{"compound": "rhombohedral VTiSc2O6", "space_group": "R3, rhombohedral", "method": "r2SCAN", "remark": "not the ground state", "net moment [μB per atom]": 0.30}
{"compound": "monoclinic Au6MnHf", "space_group": "C2/m, monoclinic", "method": "optB88-vdW", "net moment [μB per atom]": 0.53}